First-principles data

crystal, space group, theory, remark, formation energy per atom [eV atom⁻¹], measured
alpha-quartz SiO₂, No. 154, PBE+D3, -, -2.78, "formation enthalpy -911 kJ/mol (α-quartz, 298 K)"
NaCuHgTe2, P-4m2, DFT-PBEsol, -, -0.16, -
LaAlGe, I41md, PET-OMat-S (machine-learned potential), -, -0.71, -
BiPd, Pm-3m, revPBE, doubtful: it includes the strain energy of another functional's geometry, -0.22, -
rhombohedral AlSc₄N₅, No. 166, PET-OMat-S (machine-learned potential), -, -1.79, -
orthorhombic InAlN₂, No. 51, rev-vdW-DF2, -, -0.24, -
hexagonal YSi₂, -, DFT-PBE, -, -0.53, -
WMo2VS8, Pmm2, PBE+D3(BJ), -, -0.98, -
CdZnS2, P-4m2, BLYP, -, -0.77, -
orthorhombic CrNiRbF₆, No. 74, PBE+U, -, -2.87, -
rhombohedral VHfO₄, No. 166, DFT-PBEsol, -, -2.81, -
rhombohedral Zr₂CH, No. 166, DFT-PBEsol, -, -0.79, -